Computed values

At the r2SCAN level, Ti2Rh2SbAs (Pm) shows a mean Bader effective charge Q_B of Ti of 1.49 e, a mean Bader effective charge Q_B of Rh of -1.14 e, a mean Bader effective charge Q_B of Sb of -0.16 e and a mean Bader effective charge Q_B of As of -0.53 e.

At the r2SCAN level, ZrNi15Sb4 (P4/mmm) shows a mean Bader effective charge Q_B of Zr of 1.58 e, a mean Bader effective charge Q_B of Ni of -0.18 e and a mean Bader effective charge Q_B of Sb of 0.29 e.

At the r2SCAN+rVV10 level, (H3O)NO3·2H2O (P212121) shows a mean Bader effective charge Q_B of N of 0.89 e, a mean Bader effective charge Q_B of H of 0.65 e and a mean Bader effective charge Q_B of O of -0.91 e.

At the r2SCAN+rVV10 level, C14H16N2O6Zn (P21/c) shows a mean Bader effective charge Q_B of N of -1.34 e, a mean Bader effective charge Q_B of H of 0.22 e, a mean Bader effective charge Q_B of Zn of 1.40 e, a mean Bader effective charge Q_B of C of 0.39 e and a mean Bader effective charge Q_B of O of -1.27 e.